When an In atom (with a share of the trapped electrons; neighbours O at 2.05, 2.23, 2.25 and 2.27 Å; nearest metal Ga at 2.84 Å; 1.78 Å from the defect) at an O vacancy with one H 2.0 Å away (charge -1; as H on metal; the missing O was bonded to 3 In and 1 Ga; the metals nearest to the vacant site are Ga at 1.8 Å, In at 1.8 Å, In at 2.2 Å, In at 2.4 Å and Ga at 3.8 Å) in amorphous phase of In-Ga-Zn-O with 3:2:1 cation stoichiometry is calculated with r2SCAN meta-GGA (remark: not checked against measurements; a learned potential made the glass; it may ionize in a larger cell; metals trap two of the electrons, and in HSE06 such forms are almost never as stable as charge +1; without the cell's charged background, about 0.2 eV higher per unit of positive charge; with the core hole its sign may differ), the initial-state indium 1s core-electron binding energy minus its mean value in the film without defects is 0.12 eV and the In 1s binding energy shift without final-state effects, relative to the same atom in the absence of the defect is 0.10 eV.
We ran r2SCAN meta-GGA on an In atom (bonded to 5 O; to 6 O without the defect; 2.46 Å from the defect) at an O vacancy (charge 0; the missing O was bonded to 4 In; nearest metals In at 1.7 Å, In at 2.4 Å, In at 2.5 Å, In at 2.8 Å and Zn at 3.7 Å) in amorphous In-Zn-O with In:Zn = 2:1 (remark: not checked against measurements; a learned potential made the glass; includes a lasting rearrangement of the glass; with the core hole its sign may differ) and found that its initial-state indium 1s core-electron binding energy minus its mean value in the film without defects is 0.36 eV and its In 1s binding energy shift without final-state effects, relative to the same atom in the absence of the defect is 0.55 eV.